First-principles data

Task: estimate the r2SCAN+SOC result for Ag6Al(11-20) [R-3, rhombohedral] (11.3 Å film).
Answer: workfunction 4.15 eV